With HSE, we obtain for the oxygen-titanium pair (O(N)–Ti(Al)) in aluminum nitride (AlN) (charge -1, spin 3/2, about C1 symmetry, nucleus: Al with 3 N at 1.90 to 1.95 Å and 1 O at 1.91 Å, 2.85 Å from the atom with the most spin) (remark: the isotropic part lacks core polarization) an a_iso(²⁷Al) of 42.8 MHz and a ²⁷Al dipolar hyperfine coupling b (A_∥ = a_iso + 2b) of 5.68 MHz.
Calculations on a substitutional magnesium impurity at the aluminum site in theta-alumina (charge 0, spin 1/2, on the Al site with 6 O at a mean 1.93 Å, about C1 symmetry, nucleus: Al with 6 O at 1.87 to 1.96 Å, 1.96 Å from the atom with the most spin) with PBEsol on HSE06 geometries (remark: HSE06, which gave the structure, may spread the hole too far; the isotropic part lacks core polarization) yield an a_iso(²⁷Al) of -10.2 MHz and a ²⁷Al dipolar hyperfine coupling b (A_∥ = a_iso + 2b) of 0.48 MHz.